Computed values

crystal & symmetry & system & theory & result \\
\hline
KSr$_{2}$As & R-3m & - & r2SCAN+rVV10 & shear modulus 5 GPa; Young's modulus 13 GPa \\
PtHg$_{2}$ & P4/mmm & (111) face & PBEsol & surface energy 0.80 J/m² \\
LiTaI6 & R-3 & temperature: 900, bands: hse06, carriers: holes, doping: 19 & strained cells' levels (r2SCAN, without spin-orbit coupling) & hole deformation potential Ξ$_{h}$ 1.9 eV \\
MgGaSiAs3 & C2221 & - & r2SCAN+rVV10 & shear modulus 37 GPa; Young's modulus 93 GPa \\
Sc$_{3}$B$_{3}$N & C2/m & - & PBEsol & net magnetic moment μ 0.00 μB/atom \\
ZrBeB & P-6m2 & spin-orbit: if heavy & phonons alone in r2SCAN, at 300 K & ρ$_{ph}$(300 K) 13.34 μΩ cm; conduction-electron mean free path at room temperature calculated with r2SCAN plus any correction for spin-orbit interaction 7.9 nm \\
Rb$_{2}$GdYS$_{4}$ & R-3m & - & r2SCAN & net magnetic moment μ 0.00 μB/atom \\
SrCu$_{2}$Se$_{6}$ & Pnnm & - & r2SCAN+rVV10 & E$_{f}$ -0.54 eV atom⁻¹ \\
SrCo$_{2}$Ga$_{3}$Al$_{6}$ & P6/mmm & (10-10) face, spin-restricted & r2SCAN & workfunction 3.53 eV \\
Lu$_{4}$Ga$_{2}$O$_{9}$ & P2$_{1}$/c & - & HSE06 & net magnetic moment μ 0.00 μB/atom \\
Zn$_{2}$Mo$_{3}$O$_{8}$ & P6$_{3}$mc & - & strained cells' stresses (r2SCAN+U) & longitudinal modulus used as AMSET input 291 GPa \\
Cr$_{9}$C$_{7}$N$_{2}$ & P-6m2 & - & r2SCAN & mean atomic volume 8.1 Å^3/atom \\